Calculated properties

[r2SCAN] 4H-silicon carbide, N-N pair (N_C–N_i), 4H polytype, charge 0, Cs symmetry, local vibrational mode: the 5th highest of 5, mostly of atoms other than the defect's N and N, in a phonon gap (remark: its lab check passed, but had no case like this): harmonic frequency = 644 1/cm
[r2SCAN+rVV10] aminated m-HfO2(001) with 3.8 bridging NH2/nm² and 3.8 bridging OH/nm², surface Hf atom (bonded to 5 O and N, and to N of the adsorbate; 1.1 Å below the adsorbate-free surface's top heavy atom) beside the adsorbed product of the step N-H* + Hf(NMe2)4 → N-Hf(NMe2)3* + HNMe2, coverage = 0.95/nm2 (remark: the surface is metastable, as it has a lower form; the product may have lower forms): shortest Hf–O bond length = 1.98 Å, largest bonded Hf–O distance = 2.29 Å, interatomic distance between bonded Hf and N atoms = 2.20 Å, bond length between surface Hf and adsorbate N = 2.50 Å
[HSE06 (relaxed in HSE06)] one hydrogen atom at an oxygen vacancy site in amorphous InGaZnO4 with a low density of 4.75 g/cm³, averaged over sites (remark: a learned potential made the glass; not checked against measurements; the RPA puts such levels lower in energy; some of its traps are shallow in r2SCAN, and may ionise in a larger cell): (+1/-1) defect level below the bottom of the conduction band = -0.28 eV, E_C − ε(+1/-1) after any downhill hop in each charge state = -0.43 eV
[harmonic transition-state theory on RPBE//rev-vdW-DF2] the reaction cyclo[CH2CH2CH2CH2CH]* → cyclo[CH2CH2CH2CHCH]* + H* on Si-terminated C54-TiSi2(111): log10 of the forward rate constant in s⁻¹ at 200 °C = 0.8, log10 of the forward rate constant in s⁻¹ at 300 °C = 2.9, log10 of the forward rate constant in s⁻¹ at 400 °C = 4.5, log10 of the reverse rate coefficient in s⁻¹ per surface site at 300 °C, for unit coverages of the reacting species = 8.6
[rev-vdW-DF2] P substitutional at the Mo site of freestanding single-layer 2H-MoTe2 (remark: such values missed their lab check): (+1/0) defect level above the top of the valence band = -0.02 eV, donor ionization energy (+1/0) = 1.13 eV, (+1/0) transition level referenced to vacuum = -5.10 eV, acceptor ionization energy (0/-1) = 0.62 eV, (0/-1) defect level below the bottom of the conduction band = 0.49 eV, (0/-1) transition level referenced to vacuum = -4.46 eV
[rev-vdW-DF2] Ta(NH2)Cl2 adsorbed on N-terminated ε-TaN(10-11): smallest bond length between Ta of the adsorbate and N of the surface = 2.01 Å, nearest-neighbour distance from adsorbate Ta to surface Ta = 2.89 Å, smallest bond length between Cl of the adsorbate and Ta of the surface = 2.64 Å, smallest bond length between N of the adsorbate and Ta of the surface = 2.15 Å, d_max(Ta-Cl) within the adsorbate = 2.53 Å, tantalum–nitrogen bond length in the adsorbate = 2.18 Å
[r2SCAN-D4//ωB97X-D3(BJ)] unimolecular gas-phase decomposition of W(CO)4(N2) to W(CO)4 + N2 (remark: not checked against measurements): bond dissociation energy (BDE) at 0 K = 1.18 eV
[r2SCAN with HSE06 band edges] zinc-blende GaAs (F-43m), Mo on Ga's site: maximum stable charge state, q_max = 1 e, lowest stable charge state q = -1 e
[HSE06 on r2SCAN geometries] a-InGaO (In:Ga = 1:2), O atom (bonded to 1 In and 2 Ga; 3.17 Å from the defect) at an O vacancy (charge 0; the missing O was bonded to 1 In and 2 Ga; nearest metals Ga at 1.6 Å, Ga at 1.7 Å, In at 2.2 Å, In at 3.3 Å and Ga at 3.5 Å) (remark: such values missed their lab check; a learned potential made the glass): ¹⁷O quadrupole coupling constant (C_Q) = 6.18 MHz
[r2SCAN+rVV10] Er-substituted polar orthorhombic Hf0.5Zr0.5O2 with Er on 6.25% of cation sites and 1.56% of the O sites vacant to compensate it, cell and ions relaxed to zero stress, single Hf15Zr15Er2O63 SQS cell, single-domain state, 1 along the long axis, 3 along P measured from the fluorite phase: clamped-ion e33 = 0.60 C/m², piezoelectric tensor component e33, internal-displacement contribution = -2.01 C/m², clamped-ion elastic constant C33 = 430 GPa
[r2SCAN + dilute-defect thermodynamics] OsSi (Pm-3m), interstitial Os (remark: not checked against measurements; a host atom left its site as it relaxed; may not be converged with the cell's size): effective energy of formation of the defect at low temperature, stoichiometric crystal = 9.54 eV
[B3LYP-D4/C-PCM] aqueous Si(OH)3-F + H2O reaction (Si–F cleavage assisted by H3PO4), 3 added explicit waters, c(etchant) = 1 mol/L, along the associative path (remark: this method missed its lab check): increase in Gibbs energy at 25 °C across the pair of points setting the barrier in ωB97M-V = 65.4 kJ mol⁻¹
[LAK on r2SCAN geometries] amorphous multicomponent oxide with In, Ga and Zn cations in a mole ratio of 2:1:2, In atom (with a share of the trapped electrons; neighbours O at 2.11, 2.14, 2.18, 2.22 and 2.43 Å; nearest metal In at 2.79 Å; 3.56 Å from the defect) at an O vacancy holding one H (charge -1; as H on metal; the missing O was bonded to 1 In, 1 Ga and 1 Zn; nearest metals Ga at 1.9 Å, Zn at 1.9 Å, In at 2.2 Å, In at 3.5 Å and Ga at 3.5 Å) (remark: such values missed their lab check, which had only other elements; a learned potential made the glass; it may ionize in a larger cell; metals trap two of the electrons, and in HSE06 such forms are almost never as stable as charge +1): C_Q (e²qQ/h) of ¹¹⁵In = -164 MHz, η (EFG) = 0.76
[r2SCAN+rVV10 on rescaled r2SCAN geometries] OsAl (Pm-3m), neutral Os vacancy, removed Os referred to the pure element (remark: not checked against measurements): E_f = 1.63 eV
[binary-encounter-Bethe (BEB) theory on Hartree-Fock orbitals with an ωB97M-V threshold] gaseous WOF, name: fluorooxotungsten (remark: not checked against measurements; Hartree-Fock's electronic state may differ from DFT's): maximum of the total ionization cross section σ_ion(E) for electron collisions = 6.62 Å², electron energy at which the ionization cross section peaks = 91 eV
[r2SCAN+rVV10] Si(110) with one H on every top Si atom after H→Br exchange of 7.2 per nm², reaction H(surface) + HBr(g) → Br(surface) + H2(g), 1.25 nm² surface cell (remark: this method missed its lab check on metals; a rebuilt layer, which a real surface needn't reach): mean energy change of the reaction on going from zero to this coverage = -0.72 eV, mean energy change of the reaction on going from 4.8 nm⁻² to this coverage = -0.46 eV
[rev-vdW-DF2] W(110) with adsorbed NH2NH (remark: this method missed its lab check): formation energy w.r.t. NH3(g) + H2(g) = -0.55 eV
[HSE06 on r2SCAN geometries] ZnTe (zinc telluride) (F-43m), (111) lamella of four hexagonal-stacked layers, both boundaries taken together (remark: not checked against measurements): fault energy per unit area = 36.5 mJ/m²
[r2SCAN on r2SCAN+rVV10 geometries] gaseous silicon tetrachloride (SiCl4), Si atom (bonded to 4 Cl), isolated molecule: atoms-in-molecules (AIM) charge on Si in the ground state = 2.91 e, atoms-in-molecules (AIM) charge on Si with the core vacancy present and its charge counted = 2.38 e
[ωB97M-V/SMD//B3LYP-D4 with 12 explicit outer waters and a learned potential's vibrations] aqueous conversion of [TiO(OH)4]²⁻ (square pyramidal, singlet) to [Ti(OH)6]²⁻ (octahedral, singlet), balanced with H2O(l) (remark: not checked against measurements; unsure by about 10 kJ/mol): standard free energy change ΔG° at 25 °C = 19.0 kJ mol⁻¹
[r2SCAN+rVV10] Si(001)-(2×1) with all other surface sites capped by H, reaction PH3(g) → PH2* + H* (dissociative adsorption; PH2 goes to the Si atom and H to the Ge atom) at the two atoms of one dimer (bare Si and bare Ge), 2.36 nm² surface cell: zero-point energy correction to the activation energy from the adsorbed state = -0.10 eV, difference in zero-point energy between the transition state and the separated reactants = 0.00 eV, zero-point correction to E_ads before reaction = 0.10 eV, change in the product's energy relative to the separated reactants on including ZPE = 0.05 eV
[PBEsol] GaP (F-43m), in tension along [110], other stresses relaxed (remark: the same calculation in r2SCAN missed its lab check): ideal tensile strength (ITS, first local maximum in true stress) = 15.5 GPa
[HSE06] nitrogen substituting for oxygen in amorphous indium gallium zinc oxide (In:Ga:Zn = 3:1:2), site: O, original bonds: O–In 2.07 Å, O–In 2.13 Å, O–In 2.15 Å (remark: a learned potential made the glass; not checked against measurements, and a related check on crystals missed; one site in one model): O-vacancy filling reaction energy vs. ½N2 (q_empty = 0, q_filled = -1, E_F at CBM, favorable below zero) = 1.53 eV, O-vacancy filling reaction energy vs. ½N2 (q_empty = +2, q_filled = -1, E_F at CBM, favorable below zero) = 2.56 eV
[B3LYP-D4/C-PCM] first transition state in the aqueous cleavage of the Hf-N bond of Hf(OH)3-NH2 (a cluster model of the oxidised surface of a nitride of Hf) by HF, 3 further explicit waters, etchant at 1 mol/L, a path on which the metal first binds the new group; at this point: Hf-F forms: d(Hf–N) for the bond to the leaving group = 2.364 Å, absolute value of the imaginary frequency = 119 1/cm, Hf···F distance for the bond being formed = 2.859 Å, angle between the incoming and leaving groups at the reaction center = 64 °